Calculated properties

Calculations on HfI4 + SiCl3 → HfI3 + SiCl3I (abstraction, gas phase) with PBE0-D3(BJ)//ωB97X-D3(BJ) (remark: the same calculation in ωB97M-V missed its lab check on transition metals' reaction enthalpies; strong spin-orbit coupling is left out) yield a reaction enthalpy ΔHr (298 K) of 52.3 kJ mol⁻¹.
Calculations on α-Ga2O3 (R-3c) doped with Mo on 6.25% of the Ga sites (2.6×10²¹ cm⁻³) (neutral dopants in a periodic supercell, undoped r2SCAN lattice parameters, without SOC) with r²SCAN (remark: not checked against measurements) yield a calculated band center of the majority-spin Mo d states within the gap relative to E_VBM of 2.82 eV, a calculated low-energy edge of the majority-spin molybdenum d level in the forbidden gap, referenced to the valence band top of 2.76 eV, a calculated top of the majority-spin-channel Mo d defect band in the gap, referenced to the VBM of 2.95 eV, an occupation of the majority-spin Mo d level in the band gap of 100 % and a molybdenum share of the majority-spin Mo d band in the band gap of 79 %.
With harmonic transition-state theory on r2SCAN+rVV10//rev-vdW-DF2, we obtain for the reaction Mo(CH2CHCH2)Cp(CO)2* + O* → Mo(CH2CHCH2)Cp(CO)* + CO2* on Mo(110) precovered with 9.1 O per nm² (cell cross-section 1.75 nm^2) (remark: the same calculation in rev-vdW-DF2 missed its lab check on clean surfaces' barriers; the barrier may be too high, as the path starts above the reactants' lowest state; a lower path, on which other bonds change too, may exist; no saddle, and the path may rise further; may be too fast, as any rise to the separated fragments isn't counted) a log₁₀(k1/s⁻¹), forward step, per site with θ = 1 for each adsorbed reactant, T = 200 °C of -7.5, a log₁₀(k1/s⁻¹), forward step, per site with θ = 1 for each adsorbed reactant, T = 300 °C of -3.8 and a log₁₀(k1/s⁻¹), forward step, per site with θ = 1 for each adsorbed reactant, T = 400 °C of -1.2.
Calculations on N on As's site next to S on As's site in zinc-blende GaAs in F-43m (charge 0, spin 1/2, about Cs symmetry, nucleus: S with 4 Ga at 2.42 to 2.72 Å, part of the defect, 2.72 Å from the atom with the most spin) with PBEsol on HSE06 geometries (remark: this charge is never the stable one; probably depends on the cell's size) yield a ³³S nuclear quadrupole coupling constant of 6.73 MHz and a net spin within the atom's Voronoi cell of 0.042 electrons.
With HSE06 on r2SCAN+rVV10 geometries, we obtain for rock salt AlN with Ca on 6.25% of the cation sites and compensating vacancies on 2.08% of the N sites (stress-free, one quasi-random Al45Ca3N47 cell) (remark: this method missed its lab check) a calculated energy band gap (counting any defect levels) of 2.3 eV.
With optB88-vdW//rev-vdW-DF2, we obtain for the reaction C2* → 2 C* on Al/Co-terminated CoAl(110) precovered with 3.3 I per nm² (0.91 nm² cell) (remark: not checked against measurements) a reaction energy with each species adsorbed separately of -0.06 eV.
Calculations on the first transition state in the aqueous cleavage of the Si-O bond of SiF3-OSn(OH)3 (a cluster model of a silicate of Sn) by HF2⁻ (3 further explicit waters, etchant at 1 mol/L, associative path; at this point: Si-F forms and 2 H transfers) with B3LYP-D4/C-PCM yield a Si–O distance to the leaving group of 1.573 Å, an imaginary frequency (absolute value) of 149 cm^-1, a r(Si–F, forming) of 2.380 Å and a bond angle between the attacking and departing groups of 84 deg.
Calculations on a surface Si atom (bonded to 4 O, and to O of the adsorbate; 3.1 Å below the adsorbate-free surface's top heavy atom) beside intact adsorbed BuPO3H2 on amorphous SiO2 with 4.1 F atoms/nm² (adsorption density 0.69 nm⁻²) with r2SCAN on r2SCAN+rVV10 geometries (remark: one small patch, and a learned potential made the glass; the surface is metastable, as it has a lower form) yield a ground-state Bader charge of Si of 3.25 e and a Bader charge of Si with the core hole (hole charge included) of 3.45 e.
Calculations on the aqueous [Ti(C5H7O2)(H2O)4]²⁺ ion (octahedral, doublet, ligand bound by 2 carbonyl O; ligand, in any protonation state: acetylacetonate) with B3LYP-D4/C-PCM with no outer waters yield a r(O–H) for the most positive H of 0.972 Å, a ZPE of 550.9 kJ mol⁻¹ and a titanium coordination number (CN) of 6.
Calculations on the aqueous cleavage of the Ge-O bond of Ge(OH)3-OSiH3 (a cluster model of SiGe's oxide) by HF (no further explicit waters, etchant at 1 mol/L, associative path) with ωB97M-V/SMD//B3LYP-D4 (remark: this method missed its lab check) yield a largest free energy barrier at 25 °C measured from the reactants or any preceding minimum of 82.1 kJ mol⁻¹, a log10 of the pseudo-first-order Eyring rate constant per bond in s⁻¹ at 25 °C and 1 mol/L etchant of -1.6 and a base-10 logarithm of the second-order rate constant per bond in L/(mol·s) from the Eyring equation at 25 °C and infinite dilution of 0.5.
Calculations on Si3Ge in the P-4m2 structure with 0.694% substitution of Si by N (2.5×10²⁰ cm⁻³) (ordered alloy, neutral dopants in periodic images, 4 Si neighbours, cell of undoped host at r2SCAN, Cs, no SOC) with TASK on r2SCAN geometries (remark: not checked against measurements) yield an atom-projected weight of N at the conduction band edge EC of 0.0 % and a conduction band edge spin splitting (minority minus majority) of 0.008 eV.
With HSE06 on r2SCAN geometries, we obtain for an O atom (bonded to 1 In and 3 Zn; 3.07 Å from the defect) at an O vacancy with one H 3.0 Å away (charge -1; as H on metal; the missing O was bonded to 1 In and 3 Zn; the metals nearest to the vacant site are Zn at 1.4 Å, Zn at 1.5 Å, In at 2.1 Å, Zn at 2.5 Å and Zn at 3.2 Å) in a-InZnO (In:Zn = 1:3) (remark: such values missed their lab check; a learned potential made the glass; it may ionize in a larger cell; metals trap two of the electrons, and in HSE06 such forms are almost never as stable as charge +1) a ¹⁷O C_Q of -1.37 MHz.
Calculations on an O atom (neighbours In at 2.13 Å (which has 5 O), In at 2.16 Å (5 O), In at 2.28 Å (6 O), In at 2.38 Å (5 O); 2.61 Å from the defect) at interstitial H (charge -1; as H on metal; nearest metals In at 1.9 Å, In at 1.9 Å, In at 2.3 Å, In at 3.0 Å and Zn at 3.6 Å) in a-InZnO (In:Zn = 5:1) with LAK on r2SCAN geometries (remark: such values missed their lab check; a learned potential made the glass; usually not the lowest form at this charge) yield a ¹⁷O C_Q of 2.94 MHz and an electric-field-gradient (EFG) asymmetry η of 0.06.
Calculations on Bi on Si's site next to C on Si's site in diamond cubic Si in Fd-3m (charge 0, spin 1/2, about C3v symmetry, nucleus: Si with 4 Si at 2.35 to 2.36 Å, 5.6 Å from the atom with the most spin, mean of 3 alike) with HSE06 (remark: the isotropic part lacks core polarization) yield an isotropic hyperfine interaction with the ²⁹Si nucleus of -16.5 MHz and an anisotropic HF interaction constant b for ²⁹Si (defined by A∥ = a + 2b) of -0.76 MHz.
Calculations on the interstitial N atom diffusing along the (011) twin boundary of MnP-prototype NiSi with PBEsol (remark: not checked against measurements; some host atoms leave their sites in the lowest form) yield a diffusion barrier along [100] of 1.06 eV, a diffusion barrier along [01-1] of 1.06 eV, a migration barrier along the easiest direction, referenced to bulk of 0.33 eV and a migration barrier in the easiest direction minus the bulk's, plus the segregation energy of -0.09 eV.
With r²SCAN, we obtain for a near-interface dangling-bond defect on a Si atom bonded to three C atoms, in SiO2 on the polar (0001)/(000-1) surfaces of 4H-SiC (0.8 Å into the 4H-SiC from interface 1, the Si face, (0001), of 4H-SiC against SiO2, total charge 0, reaction: Si-H + H′2 → Si-H′ + HH′) (remark: one path at one site in one model; an end point may not be fully relaxed; the reactants have a lower arrangement; the products have a lower arrangement; the same calculation in HSE06 missed its lab check) a ΔE = E_final − E_initial of 0.00 eV.
Calculations on the elementary step N2O* ⟶ N2* + O* on a Ru(0001) surface precovered with 4-isopropyltoluene at 0.6 nm⁻² (1.59 nm² cell, cymene: p-cymene) with optB88-vdW//rev-vdW-DF2 (remark: the same calculation in rev-vdW-DF2 missed its lab check on clean surfaces' barriers; the clean surface's value is doubtful; the clean surface's cell may differ in width) yield a TS energy shift, covered minus clean surface, gas-referenced of -0.05 eV.
With r²SCAN, we obtain for Y-site Al in bixbyite Y2O3 (on Y bonded to 6 O at 2.28 Å on average, magnetization 2 μB per cell at charge +2 and 1 μB per cell at charge +1) (remark: one charge would lose its carrier to a band; this method missed its lab check) a (+2/+1) double donor level above the valence band of -0.03 eV and a (+2/+1) double donor level below the conduction band of 4.70 eV.
Calculations on Al-site Mn in AlN (charge +2, spin 1, about C3v symmetry, nucleus: Mn with 4 N at 1.80 to 1.81 Å, part of the defect and with the most spin) with PBEsol on HSE06 geometries yield a net spin within the atom's Voronoi cell of 1.765 electrons.
With r²SCAN, we obtain for a Ga atom (bonded to 4 O; 3.18 Å from the defect) at an O vacancy (charge 0; the missing O was bonded to 1 In and 2 Ga; nearest metals In at 1.6 Å, Ga at 1.7 Å, Ga at 2.4 Å, Ga at 3.2 Å and Ga at 3.7 Å) in a-InGaO (In:Ga = 1:2) (remark: such values missed their lab check; a learned potential made the glass) a ⁷¹Ga C_Q of -10.9 MHz and an electric-field-gradient (EFG) asymmetry η of 0.38.
With TASK, we obtain for interstitial O at the interface between SiO2 and Si0.75Ge0.25(001) strained to the Si lattice (a-SiO2, 3.7 Å from interface 2, bonding 1 O + 1 Si (charge 0) / 2 Si (charge -2)) (remark: one site in one model; shallow levels aren't counted; the defect moves or rebonds away from this site; its depth differs with its charge) a lowest-energy charge state with the Fermi level at the Si0.75Ge0.25 valence band edge of -1 e and a thermodynamically stable charge state at EF = E_CBM in Si0.75Ge0.25 of -2 e.
Calculations on gaseous PHBr2 (name: dibromophosphine) with binary-encounter-Bethe (BEB) theory on G0W0 levels//ωB97X-D3(BJ) (remark: not checked against measurements) yield a total electron ionization cross section at 10 eV of 0.0133 Å², a total electron ionization cross section at 12 eV of 0.739 Å², a total electron ionization cross section at 15 eV of 2.79 Å², a total electron ionization cross section at 20 eV of 6.05 Å², a total electron ionization cross section at 30 eV of 9.99 Å² and a total electron ionization cross section at 50 eV of 12.5 Å².
Calculations on the etch step *Hf + *OH + HF(g) + HF(g) → *Hf-F + HF(g) + H2O(g) (HF turning OH into H2O, with a second HF as the proton's relay) on hydroxyl-terminated monoclinic-phase HfO2(001) carrying 7.6 bridging OH groups per nm² (1.06 nm^2 surface supercell) with ωB97M-V//r2SCAN+rVV10 (remark: not checked against measurements; a better way to the gas may need less; no saddle was found; the barrier from the intact adsorbed state is unknown) yield a largest cumulative energy rise from any state to a later one on the reaction and desorption pathway of 1.95 eV.
With r2SCAN+rVV10, we obtain for a supported Nb_3 cluster on bare InP(110) (lowest energy found, reactions with the surface allowed) (remark: this method missed its lab check; an atom lies within the surface; it reacts with the surface, and a lower structure may well be missing) an energy per metal atom referenced to the bulk phase of the metal of 0.69 eV and a per-atom atomization energy of the supported cluster, to free atoms and the bare surface of 6.06 eV.